DFT results

ordered Cd0.5Zn0.5Te in P3m1, #156, point defect Al_Cd (site 3 of 3), substitution level 1/9
functional: PET-OMAD-S (machine-learned potential)
substitution energy: 0.16 eV

ordered Mg0.75Cd0.25 in P6_3/mmc, #194
functional: RPBE
formation energy from the elements: -0.08 eV atom⁻¹
measured: formation enthalpy -22.6 kJ/mol for CdMg3 (298 K)

AsFeSb in Pmn2_1, #31
functional: DFT-PBEsol
lattice parameter a: 3.004 angstrom
unit-cell edge length b: 5.493 angstrom
c-axis lattice parameter: 6.180 angstrom
calculated density: 8.225 g cm⁻³
avg. NN distance rNN: 2.400 angstrom
shortest nearest-neighbor distance: 2.343 angstrom

scandium aluminum indium nitride (Sc4AlInN6) in C2/m, #12
functional: DFT-PBE
formation energy from the elements: -1.33 eV atom⁻¹

SiGe in Imm2
functional: GFN1-xTB (tight binding)
mean atomic volume: 23.1 Å3/atom

tetragonal MoO4Sr(001) surface, 6.1-Å-thick slab
functional: DFT-PBEsol
computed direct gap Eg,dir: 3.815 eV

ordered Sn0.5Ge0.25Si0.25 in P3m1, #156, neutral point defect Si_Sn (next to 3 Ge and 1 Si), 32 atoms per supercell, pure elements as reference
functional: DFT-PBEsol
formation energy: 0.10 eV

Ag-Cu-Sn compound AgCu2Sn in P-6m2, #187, point defect Ge_Sn, substitution level 1/8
functional: DFT-r2SCAN
lattice parameter a: 4.070 angstrom
c-axis lattice parameter: 4.887 angstrom
average of the 6 shortest interatomic distances from the doping site: 2.502 angstrom
change in average atomic volume: -1.288 %

ordered Mg0.5Zn0.5Cl2 in Pc, #7
functional: HSEsol
computed band gap Eg: 6.04 eV

hexagonal GePd2
functional: MACE-MPA-0 (machine-learned potential)
ω_max(Γ) of the simulation cell: 227.9 cm^-1

Bi5SbTe9, sheet
functional: PET-OMat-S (machine-learned potential)
formation energy from the elements: -0.21 eV atom⁻¹

C2SiZr(11-20) surface in R3m, #160, 9.9-Å-thick slab
functional: DFT-r2SCAN
conduction band minimum below the vacuum level: 2.67 eV